DFT results

amorphous SiO2 on 3C-SiC(001), slab 1 of 3 by r²SCAN+rVV10 (remark: not checked against measurements) -> out-of-plane static dielectric constant of the film 3.79
tetragonal HfO2(001) (distorted by relaxation)/Ru(10-11) interface by r²SCAN+rVV10 (remark: this method missed its lab check) -> out-of-plane static dielectric constant of the film 16.2
LaOF(001)/WN(10-10) interface by r²SCAN+rVV10 (remark: this method missed its lab check) -> out-of-plane static dielectric constant of the film 10.7
Pbca HfO2(010) on Fm-3m ZrN(100) by r²SCAN+rVV10 (remark: this method missed its lab check) -> out-of-plane static dielectric constant of the film 22.6